Calculated properties

Task: estimate the r2SCAN result for FeGa$_2$Sn in #12.
Answer: V/N 20.7 Å3/atom

Task: estimate the r2SCAN result for Ta$_7$Ge in #210 (no spin).
Answer: crystallographic density D$_x$ 15.77 g cm⁻³, E$_{coh}$ per atom 7.60 eV per atom and density of states at the Fermi energy 0.866 per eV per atom

Task: estimate the r²SCAN+rVV10 result for Ga2SiTe5 in C2/m.
Answer: crystallographic density D$_x$ 5.09 g cm⁻³, E$_{hull}$ (compound itself excluded from the hull) 65 meV atom⁻¹ and E$_{coh}$ per atom 3.13 eV per atom

Q: What does HSE06 give for SrAg2F4 in R-3m?
A: The calculated bandgap energy is 2.96 eV.

Task: estimate the HSE06 result for Cs$_2$MnCl$_7$ in #139.
Answer: V/N 32.3 Å3/atom

Q: What does r²SCAN+rVV10 give for InC in Pma2?
A: The crystallographic density D$_x$ is 6.03 g cm⁻³, the E$_{hull}$ (compound itself excluded from the hull) is 15 meV atom⁻¹, the E$_{coh}$ per atom is 5.16 eV per atom and the density of states at the Fermi energy is 0.22 per eV per atom.

Q: What does r2SCAN give for Ti$_3$B$_5$C in #189?
A: The V/N is 8.3 Å3/atom.

Q: What does r²SCAN+rVV10 give for AgTiVO$_5$ in #9?
A: The crystallographic density D$_x$ is 4.66 g cm⁻³, the E$_{hull}$ (compound itself excluded from the hull) is 26 meV atom⁻¹ and the E$_{coh}$ per atom is 5.83 eV per atom.

Task: estimate the r2SCAN result for Mn3BC in Cmcm.
Answer: B$_0$ 178 GPa

Q: What does r2SCAN give for Ba$_5$SrAuScHf$_2$Ti$_2$O$_{18}$ in #119?
A: The B$_0$ is 165 GPa.

Q: What does r²SCAN+rVV10 give for Re$_3$HSe$_4$ in #2?
A: The total magnetic moment per atom is 0.00 μ_B/atom.

Q: What does r2SCAN give for K2Zn3Po4 in P42/mcm (no spin)?
A: The ΔE$_f$ is -0.60 eV per atom.

Task: estimate the r2SCAN result for ScMo(BO$_3$)$_2$ in #148.
Answer: V/N 10.0 Å3/atom

Task: estimate the r²SCAN+rVV10 result for Cu$_2$RuS$_3$ in #7.
Answer: V/N 14.6 Å3/atom

Task: estimate the r²SCAN+U result for NiInGaO4 in P4122.
Answer: ΔE$_f$ -1.81 eV per atom

Q: What does r²SCAN0 give for quartz-type BPO$_4$?
A: The ΔE$_f$ is -2.53 eV per atom.

Task: estimate the r2SCAN result for Ca2In2O5 in Cmcm (no spin).
Answer: ΔE$_f$ -2.45 eV per atom

Task: estimate the HSE06 result for chalcopyrite CdSiAs$_2$.
Answer: calculated bandgap energy 1.51 eV
Experimentally, CdSiAs2 (I-42d) has a band gap of 1.55 eV (chalcopyrite).

Q: What does LDA give for CuBi in #143?
A: The V/N is 22.1 Å3/atom.

Task: estimate the r²SCAN+U result for LiMnRuO4 in P3121.
Answer: calculated bandgap energy 0.00 eV

Q: What does r2SCAN give for Mo$_2$FeCoIrPt$_3$ in #99 (remark: the magnetic order is undecided)?
A: The total magnetic moment per atom is 0.00 μ_B/atom.

Task: estimate the r²SCAN+rVV10 result for Au$_2$SnO$_4$ in #10.
Answer: V/N 17.4 Å3/atom

Q: What does r2SCAN give for Li$_8$LuScTi$_4$Te$_{13}$ in #156?
A: The V/N is 24.9 Å3/atom.

Q: What does r2SCAN give for ZrTi$_2$C in #139?
A: The total magnetic moment per atom is 0.00 μ_B/atom.